Computed values

- BaSnO3(11-20) slab (R-3), 8.5 Å thick film: DFT-r2SCAN E_vac − E_VBM 5.66 eV; vs expt.: BaSnO3 (Pm-3m): ionisation energy = 7.01 eV
- Ba2MgO3(001) slab (C2/c), 6.2 Å thick film: DFT-HSE06 E_vac − E_VBM 4.91 eV